DFT results

Crystal & Method & net atomic charge of Os in the product from Hirshfeld population analysis [e] & net atomic charge of B in the product from Hirshfeld population analysis [e] \\
\hline
gas-phase reaction between OsO$_4$ and BH$_3$ yielding the addition product OsH(O)$_3$(BH$_2$O) & ωB97X-D3(BJ) & 0.87 & 0.19 \\